First-principles data

- HfSnO4 in C2/m, (100) surface, 5.3 Å film: r2SCAN surface energy σ 1.4 J/m2
- InGaAs2 in P3m1, (11-20) surface, 4.2 Å film: SevenNet-l3i5 (machine-learned potential) surface energy σ 0.4 J/m2
- VPtNi in Imm2, (100) face, 4.0-Å-thick slab: PBEsol surface energy σ 2.7 J/m2
- Ta2NbC3 in Immm, (001) face, 9.5-Å-thick slab: PBEsol surface energy σ 3.8 J/m2
- CoNi2Cu3 in Pmmm, (110) face, 6.2-Å-thick slab: PBEsol (remark: doubtful: it includes the strain energy of another functional's geometry) surface energy σ 2.4 J/m2
- W2Ga5 in P4/mbm, (100) surface, 4.5 Å film: PBEsol surface energy σ 1.6 J/m2
- ScHfSi in P63/mmc, (10-10) surface, 4.0 Å film: PBEsol surface energy σ 1.7 J/m2
- TaGeSi in C2, (001) face, 6.7-Å-thick slab: PET-OMat-S (machine-learned potential) surface energy σ 1.7 J/m2
- Ni2AuIn2 in P3m1, (11-20) face, 6.4-Å-thick slab: r2SCAN (remark: doubtful: it includes the strain energy of another functional's geometry) surface energy σ 1.1 J/m2
- TiMo2 in Fmmm, (001) surface, 13.1 Å film: PET-OMat-S (machine-learned potential) surface energy σ 2.7 J/m2
- RbInBr4 in P21/c, (010) face, 10.8-Å-thick slab: PBEsol surface energy σ 0.0 J/m2
- 4H-ZnS in P63mc, (11-20) surface, 5.7 Å film: PBE (remark: doubtful: it includes the strain energy of another functional's geometry) surface energy σ 0.5 J/m2